Simulation summary

Task: estimate the r2SCAN+D3(BJ) result for RhAgK2F6 (space group Fm-3m, cubic).
Answer: calculated band gap 2.07 eV

Task: estimate the HSE result for copper indium telluride (space group R3m, rhombohedral).
Answer: calculated band gap 0.00 eV
Measurements on CuInTe2 (I-42d) find a band gap of 0.97 eV (single crystal, 300 K, direct, n-type, In-annealed, optical absorption).

Task: estimate the rVV10 result for Cu2SnGeAs4 (space group I-4).
Answer: calculated band gap 0.00 eV

Task: estimate the HSE result for AgRb3I4 (space group Cmmm, orthorhombic) (on the lattice of Rb3InI4).
Answer: calculated band gap 3.55 eV

Q: What does HSE give for MgBaB2O5 (space group C2, monoclinic)?
A: The calculated band gap is 6.09 eV.

Q: What does HISS+SOC give for Zr4STe7 (space group P3m1) (remark: doubtful: the gap is so narrow that the bands may be crossed or inverted)?
A: The calculated band gap is 0.13 eV.

Q: What does HSE give for InCoPtSc (space group F-43m, cubic)?
A: The calculated band gap is 0.00 eV.

Q: What does LDA (VWN) give for Mo5Nb2Hf (space group I4/mmm, tetragonal)?
A: The calculated band gap is 0.00 eV.